the gas-phase dissociative electron attachment e⁻ + InMe2(SiH3) → InMe(SiH3)⁻ + CH3 was studied in ωB97M-V//ωB97X-D3(BJ) (remark: not checked against measurements), where its thermochemical threshold energy at 0 K equals 1.07 eV.

the gas-phase dissociative electron attachment e⁻ + GeBr2 → GeBr + Br⁻ was studied in ωB97M-V//ωB97X-D3(BJ) (remark: not checked against measurements), where its thermochemical threshold energy at 0 K equals 0.11 eV.